Compound; System; Method; Remark; Result
4-layer stack of BN in Ab Bc Cb Ba stacking; stacking sequence read from the bottom up, capital letters denote anions; LDA; "not checked against measurements; the LDA lacks long-range dispersion"; interlayer binding energy (per interface) 10.21 meV/Å²
3L H-MoTe2 (AbA CaC AbA); stacking sequence read from the bottom up, capital letters denote anions; LDA; "not checked against measurements; the LDA lacks long-range dispersion"; interlayer binding energy (per interface) 13.60 meV/Å²
5-layer stack of WS2 in AbA BaB AcA CaC AcA stacking; stacking sequence read from the bottom up, capital letters denote anions; r2SCAN+rVV10; not checked against measurements; "interlayer binding energy (per interface) 22.63 meV/Å²; electrostatic potential step (vacuum above minus below) -55.6 mV; out-of-plane 2D polarization (positive upward) -0.492 pC/m"
a 3-layer stack of MoSe2 in AbA CaC AbA stacking; sites lettered from the bottom, anions in capitals; r2SCAN+rVV10; not checked against measurements; interlayer binding energy (per interface) 21.54 meV/Å²
a 4-layer stack of MoS2 in AbA BaB AcA CaC stacking; sites lettered from the bottom, anions in capitals; LDA; "not checked against measurements; the LDA lacks long-range dispersion"; interlayer binding energy (per interface) 12.82 meV/Å²
a 3-layer stack of WSe2 in AbA BaB AbA stacking; sites lettered from the bottom, anions in capitals; r2SCAN+rVV10; not checked against measurements; "interlayer binding energy (per interface) 22.29 meV/Å²; electrostatic potential step (vacuum above minus below) 0.0 mV; out-of-plane 2D polarization (positive upward) 0.000 pC/m"
antiparallel bilayer of InSe sliding from AbbA BaaB to AbbA CbbC stacking; stacking sequence read from the bottom up, capital letters denote anions; r2SCAN+rVV10; not checked against measurements; "interlayer binding energy (in AbbA BaaB stacking) 14.70 meV/Å²; sliding barrier (out of AbbA BaaB stacking) 18.64 meV per unit cell; sliding barrier per area (out of AbbA BaaB stacking) 1.342 meV/Å²; sliding barrier (out of AbbA CbbC stacking) 18.03 meV per unit cell; peak interlayer shear stress (out of AbbA BaaB stacking) 278 MPa"
α-In2Se3 bilayer whose upper layer (4-fold side down) shifts laterally from BcCaB to CaAbC over an AcBbA lower layer (4-fold side up); in-plane lattice strained -2% along both axes, site letters run upward, cations lowercase and anions uppercase; optB86b-vdW; "not checked against measurements; a layer's own planes slip at some shifts, so it may keep its form only by symmetry; sensitive to the choice of valence shells"; "interlayer binding energy 18.92 meV/Å²; peak interlayer shear stress 293 MPa"